crystal  symmetry  case  functional  remark  conduction-band effective mass [mₑ]
ScIn2AlN4  C2/m  -  mBJ  -  0.24
Sn2Pt2S7Te  Cm  -  PBEsol  -  0.39
Zn2GeSiP4  I-4  -  r2SCAN+D3(BJ)-ATM  -  0.51
Ca2InSbO6  C2/m  -  optPBE-vdW  -  0.39
Li5TlO4  P2/m  -  PBEsol  -  0.46
Li2SiF6  P-31m  -  HSE06  -  0.68
SrCaRuH6  F-43m  -  WC  -  0.67
AlInV2O8  C2/m  -  LDA  doubtful  4.80
Fr6Te2SeS  P3  -  r2SCAN+rVV10  doubtful  0.64
H2AsPZrO6  P3  -  optPBE-vdW  -  2.12
ScInN2  R-3m  -  PBEsol  -  0.71
Li2AuInCl6  R3  -  PBEsol  -  0.46
CdZn2S3  I-4m2  +2.25% biaxial strain parallel to (001), zero out-of-plane strain  AM05+U  -  0.16
Rb5NaC2O6F2  Pm  -  PBEsol  -  0.57
RbNa2Sc3S6  Cm  -  LDA  doubtful  0.85
BeZn3SeTe3  Pmm2  -  r²SCAN  -  0.20
Cs2HgPo2  C2/m  -  PBEsol  -  0.26
Al5N2P3  R3m  -  HSE03  -  0.20
ZrTiBr8  P2  -  rVV10  doubtful  3.78
YSbV2O8  I-4m2  -  vdW-DF3-opt2  -  1.48
scandium niobate  I4_1/a  -  PBEsol  -  1.77
Mg3Se2Te  Imm2  -  HSE06  -  0.20
LiCuInAlTe3S  P1  -  PBEsol  -  0.16
Zn4SeTe3  Pmm2  -  PBEsol  -  0.09